DFT results

crystal; symmetry; system; functional; remark; isotropic ²⁷Al hyperfine coupling a [MHz]; axial ²⁷Al hyperfine coupling b (A∥ = a + 2b) [MHz]
alpha-Al2O3; R-3c; N on O's site next to N on O's site, charge -1, spin 1/2, about C1 symmetry, nucleus: Al with 5 O at 1.87 to 2.01 Å and 1 N at 1.98 Å, 1.98 Å from the atom with the most spin; r²SCAN on HSE06 geometries; the isotropic part lacks core polarization; 3.00; 2.35